Simulation summary

r²SCAN predicts that SnFeHf [Cmcm] has a nearest neighbours (Fe–Sn) of 2.64 Å and a nearest neighbours (Hf–Fe) of 2.71 Å.
r²SCAN gives Ba2PtGa3 [Pmm2] a mean Bader charge (Ba) of 1.25 e, a mean Bader charge (Pt) of -1.34 e and a mean Bader charge (Ga) of -0.39 e.
r2SCAN+rVV10 gives ScCuTlSe3 [P21/m] a resistivity times mean free path along worst axis of 110 ×10⁻¹⁶ Ω m².
r²SCAN gives Rb4PbMg3F12 [Im-3m] an electron density of states mass of 6.2 m_e, an effective density of conduction states at 300 K of 3.9e+20 per cm³, a distance to the next conduction band of 0.00 eV, a hole mass of 14 m_e, a hole density of states mass of 22 m_e and an effective density of valence states at 300 K of 2.7e+21 per cm³.